First-principles data

* Ca2InGa2 (C2/m, no. 12): r²SCAN DOS at the Fermi level 0.36 per eV per atom
* Hf3PdAl3Ge2 (P-62m, no. 189): r²SCAN shortest Pd–Al bond length 2.54 Å, shortest Al–Ge bond length 2.62 Å, shortest Hf–Pd bond length 2.75 Å
* Mn3Sb(PO4)4 (Cm, no. 8): HSE06 largest absolute integrated magnetization in any Mn atomic sphere 3.98 μ_B
* K2HfTe3O12 (R-3m, no. 166): r²SCAN electron eff. mass (ab plane) 0.45 mₑ, electron effective mass along the c axis 0.39 mₑ
* Ba8AgO2 (C2/c, no. 15): r2SCAN+rVV10 number of electrons in occupied 5p states per Ba atom 5.9, DOS-weighted average of E − EF over occupied Ba 5p states -14.36 eV, number of electrons in occupied 4d states per Ag atom 9.9, DOS-weighted average of E − EF over occupied Ag 4d states -5.00 eV, number of electrons in occupied 2p states per O atom 5.3, DOS-weighted average of E − EF over occupied O 2p states -3.90 eV
* Rb3Sr2SbO6 (C2/m, no. 12): r²SCAN energy separation between the two highest valence bands 0.01 eV
* Ca2LaSnN (P4/mmm, no. 123): r²SCAN (remark: metallic, and in good metals electrons carry most of the heat) Pugh ratio (K/G) 1.26, longitudinal sound velocity 5.35 km s⁻¹, vt 3.32 km s⁻¹, average speed of sound 3.66 km s⁻¹, characteristic Debye temperature Θ 375 K, amorphous limit of the lattice thermal conductivity 0.79 W/m-K
* C32H34 (P-1): HSE06 calculated energy band gap 4.82 eV